[DFT-HSE06] SiO2/4H-SiC structure with polar interfaces, C atom (bonded to 3 Si at 1.83 to 1.84 Å; 2.1 Å from the defect's centre; 3.2 Å into the 4H-SiC from the interface at the C face (000-1) of 4H-SiC) at a Si vacancy (charge -2; spin moment 2 μB; 3.8 Å into the 4H-SiC from the interface at the C face (000-1) of 4H-SiC) in a stack (remark: one small model of the interface): ground-state intrinsic atomic orbital (IAO) charge on the carbon atom = -0.86 e